the gas-phase ligand exchange SiH(N(CH3)2)3 + AlCl3 → SiCl(N(CH3)2)3 + AlHCl2; ωB97M-V//ωB97X-D3(BJ) (remark: not checked against measurements; the saddle lies below the separated products); enthalpic barrier at 298 K from infinitely separated reactants along the singlet reaction path 17.2 kJ mol⁻¹
initially bare InP(110), after adsorbing 4.1 N per nm², 1.47 nm² cell; HSE06//r2SCAN+rVV10 (remark: a rebuilt layer, which a real surface needn't reach; r2SCAN+rVV10 missed its lab check on level shifts); ΔE$_{vac}$ vs. the unmodified surface (referenced to the potential deep in the slab) -0.15 eV
formation of SiH$_2$Cl and GeH$_3$Cl from SiH$_2$Cl$_2$ and GeH$_3$ via gas-phase abstraction; transition-state theory with Eckart tunneling on ωB97M-V//ωB97X-D3(BJ); log10 of the high-pressure-limit rate constant (cm³ molecule⁻¹ s⁻¹) at 100 °C -27.8; log10 of the high-pressure-limit rate constant (cm³ molecule⁻¹ s⁻¹) at 200 °C -24.7; log10 of the high-pressure-limit rate constant (cm³ molecule⁻¹ s⁻¹) at 300 °C -22.7; log10 of the high-pressure-limit rate constant (cm³ molecule⁻¹ s⁻¹) at 400 °C -21.3
c-indium oxide, Mo replacing In complexed with interstitial F, charge +1, spin 1/2, on the In site with 6 O at a mean 2.19 Å, about C1 symmetry, nucleus: Mo with 6 O at 1.85 to 2.18 Å and 1 F at 2.07 Å, part of the defect and with the most spin; DD-PBE0 on HSE06 geometries (remark: not checked against measurements); ⁹⁵Mo quadrupolar coupling constant C$_Q$ -4.86 MHz
Mo diffusion along the coincidence interface of Ru(0001) with β-Si3N4(0001), matched at 25:3 surface cells, rotated by 30°, Si3N4 strained by 2.6% and 2.6%; r2SCAN (remark: this method missed its lab check; an idealized interface); E$_m$(Mo_Ru–V_Ru) along [2-1-10] 2.60 eV; E$_m$(Mo_Ru–V_Ru) along [01-10] 2.60 eV; E$_m$^[2-1-10] (Mo interstitial/interstitialcy) 3.24 eV; E$_m$^[01-10] (Mo interstitial/interstitialcy) 3.24 eV
Ru on the Ni site at the Σ3 (111)[1-10] symmetric tilt grain boundary of CsCl-type NiAl, 3.52 solute atoms per nm²; r2SCAN; minimum Ru-Al distance 2.51 Å; minimum Ru-Ni distance 2.78 Å; Ru solute Bader net charge -2.86 e; grain boundary expansion relative to the clean boundary, measured along the boundary normal 0.05 Å
amorphous ternary oxide containing indium and gallium in a mole ratio of 1 to 2, O atom (neighbours Ga at 1.95 Å (which has 5 O), Ga at 1.99 Å (5 O), In at 2.15 Å (5 O), In at 2.49 Å (5 O); 2.69 Å from the defect) at an O vacancy holding one H (charge +1; as H on metal; the missing O was bonded to 3 In and 1 Ga; nearest metals Ga at 1.9 Å, In at 2.1 Å, In at 2.3 Å, In at 2.7 Å and In at 3.6 Å); LAK on r2SCAN geometries (remark: such values missed their lab check; a learned potential made the glass; the sign means little, as η is near 1); ¹⁷O quadrupolar coupling constant C_Q 2.32 MHz; η (EFG) 0.92
gallium arsenide (GaAs), F replacing As, net spin 0 μB at charge +2 and 1 μB at charge +1; HISS (remark: one charge is never the lowest (negative U); such values missed their lab check); photon energy of vertical emission on electron capture at charge +2, if radiative 0.36 eV; vertical absorption energy for exciting an electron from the defect at charge +1 to the conduction band 1.34 eV; E$_{em}$ for hole capture at q = +1 (vertical, if radiative) 0.38 eV; vertical excitation energy from the VBM to the defect level, initial charge state +2 1.36 eV
α-quartz SiO$_2$(0001), initially bare and closed by siloxane bridges, with 4.9 HF per nm² added, recoil ejection of SiF2 from the surface, kick along the outward normal to the group SiF2 as a whole, which has 2 Si-O bonds to the surface and whose Si lies 1.34 Å below the highest atom, 1.44 nm² cell at 0 K, one trajectory after a recoil of 17.77 eV, the departing fragment being the kicked atoms with any ligands that hung on them, less any that have broken away; r2SCAN molecular dynamics (remark: may be off, as the trajectory didn't conserve energy well); greatest force pulling the departing fragment back 9.56 eV/Å; elevation gain of the outgoing fragment where the pull-back force peaks 1.14 Å
amorphous In-Ga-Zn oxide (In:Ga:Zn = 1:4:1), O atom (neighbours Ga at 1.87 Å (which has 4 O), Ga at 1.91 Å (6 O), In at 2.02 Å (4 O)), defect-free, quenched sample 6, 1 eV broadening, energy scale calibrated to ZnO's measured peak; r2SCAN with a full core hole (remark: such values missed their lab check; a learned potential made the glass); energy position of peak 5 of 5 in the O K-edge X-ray absorption near-edge structure 543.7 eV
amorphous In-Ga-Zn oxide (In:Ga:Zn = 3:2:1), Ga atom (bonded to 4 O; 3.96 Å from the defect) at an O vacancy holding one H (charge +1; as H on metal; the missing O was bonded to 1 In, 1 Ga and 2 Zn; nearest metals In at 2.0 Å, Zn at 2.1 Å, Zn at 2.3 Å, Ga at 2.5 Å and In at 3.6 Å); LAK on r2SCAN geometries (remark: such values missed their lab check; a learned potential made the glass; includes a lasting rearrangement of the glass); ⁷¹Ga C_Q -15.4 MHz
Nb4N3 [I4/mmm], dissolved Cd, rich limits set by the pure elements or spontaneous vacancies, ignoring other compounds; r2SCAN (remark: this method missed its lab check); activation energy for Nb-vacancy-mediated diffusion at equilibrium under Nb-rich conditions, referenced to the most stable site 5.01 eV; activation energy for Nb-vacancy-mediated diffusion at equilibrium under N-rich conditions, referenced to the most stable site 3.38 eV
O(Hf)2 dangling-bond defect near the a-HfO$_2$/ML-MoS$_2$ interface, 1.2 Å into the amorphous HfO2 from interface 1; HSE06+D3(BJ) (remark: one site in one model; this method missed its lab check); ΔQ between the relaxed geometries of charge states 0 and -1 4.2 amu^½ Å
Ge(100)-2×1 with the dangling bond of every dimer atom saturated by one H, etch step (*Ge)2(*GeH)GeF + HF(g) + NH3(g) → (*Ge)2GeF2 + *GeH2 + NH3(g) (HF breaking the Ge-Ge dimer bond, with NH3 as the proton's relay), 1.28 nm² cell; HSE06-D3(BJ)//r2SCAN+rVV10 with a ωB97M-V cluster correction (remark: not checked against measurements); E(slab with both reactants co-adsorbed) − E(slab) − ΣE(isolated molecules) -1.04 eV
monoclinic ZrO2 [P21/c], Sr on Zr's site next to a vacancy of O, charge -1, spin 1/2, on the O site with 3 Zr at a mean 2.09 Å, about C1 symmetry, nucleus: O with 4 Zr at 2.10 to 2.28 Å, 5.54 Å from the atom with the most spin; DD-PBE0 on HSE06 geometries; ¹⁷O isotropic hyperfine coupling constant -7.86 MHz; ¹⁷O anisotropic hfi parameter (A∥ − a)/2 -1.51 MHz; quadrupolar coupling constant χ of oxygen-17 -0.76 MHz; Voronoi atomic spin population ρ 0.010 electrons
CH$_2$C(CH$_2$)NH$_2$ on the Ni/Si-terminated NiSi(010) surface (b < a < c setting); rev-vdW-DF2 (remark: this method missed its lab check); E$_{form}$ (ref. CH$_4$(g), NH$_3$(g), H$_2$(g)) 1.54 eV